When a complex of Be at the Al position and S at the N position in aluminum nitride (AlN) (charge +1, spin 1/2, about Cs symmetry, nucleus: N with 4 Al at 1.89 Å, 2.89 Å from the atom with the most spin) is calculated with HSE06, the isotropic hyperfine parameter A_iso of ¹⁴N is 2.73 MHz, the ¹⁴N anisotropic hyperfine constant b (A∥ = a + 2b) is 2.22 MHz, the ¹⁴N quadrupole coupling constant e²qQ/h is 0.17 MHz, the nuclear quadrupole coupling asymmetry η is 0.76, the net spin within the atom's Voronoi cell is 0.038 electrons and the site-projected net spin of s character (PAW sphere) is 0.002 electrons.